Computed values

formula & symmetry & case & functional & result \\
\hline
Nb$_{5}$Ir$_{7}$ & Pmm2, No. 25 & V$_{\mathrm{Nb}}^{0}$ defect (site 1 of 3), 24-atom supercell & MS0 & DOS within ~0.4 eV of E$_{F}$ 0.742 states/eV per atom \\
CoPt4Ni2Cu & P4mm & - & DFT (LDA) & DOS within ~0.4 eV of E$_{F}$ 1.314 states/eV per atom; spin polarisation of the electronic states near the Fermi level -27.41 %; largest atomic spin magnetic moment 1.806 μB \\